Simulation summary

According to HSE, Cd substituting for In (site 1 of 2) in In2GaAlN4 (I-4) (25% Cd) has a calculated widest DOS gap near the Fermi level EF of 0.927 eV, a calculated E_gap (HOMO-LUMO) of 0.059 eV, a M_tot per cell of 0.999 μB and a maximum spin magnetic moment on a single atom of 0.273 μB.
At the PBEsol+U level, C substituting for O (site 1 of 3) in B-V2O5 (C2/c) (5% C) shows a calculated widest DOS gap near the Fermi level EF of 0.400 eV and a calculated E_gap (HOMO-LUMO) of 0.400 eV. As measured, V2O5 (phase not stated) has an optical gap of 2.2 eV (undoped).
According to RS-DDH, a neutral F vacancy (site 1 of 3) in KTeOF3 (P21) (24-atom cell) (remark: doubtful) has a calculated widest DOS gap near the Fermi level EF of 4.372 eV.
According to r²SCAN, mullite-type Bi2Al4O9 has a calculated widest DOS gap near the Fermi level EF of 3.315 eV and a calculated E_gap (HOMO-LUMO) of 3.315 eV.
According to HSE, the neutral point defect Ag_i in Ag3 Rb1 Se2 (P-3m1) (supercell of 36 atoms) has a calculated widest DOS gap near the Fermi level EF of 1.829 eV and a calculated E_gap (HOMO-LUMO) of 0.000 eV.
According to HSE, S substituting for As (site 4 of 4) in Ga3Al2PAs4 (P1) (1 in 12) has a calculated widest DOS gap near the Fermi level EF of 1.886 eV and a calculated E_gap (HOMO-LUMO) of 0.000 eV.
At the LDA level, the point defect Hg_Al (site 3 of 3) in Al3 As5 In3 P1 (R3) (substitution level 1/6) shows a calculated widest DOS gap near the Fermi level EF of 0.377 eV and a calculated E_gap (HOMO-LUMO) of 0.000 eV.
At the r2SCAN+rVV10 level, the neutral point defect V_F (site 1 of 3) in monoclinic sodium hexafluoroferrate(III) (supercell of 40 atoms) shows a calculated widest DOS gap near the Fermi level EF of 2.229 eV and a calculated E_gap (HOMO-LUMO) of 0.000 eV.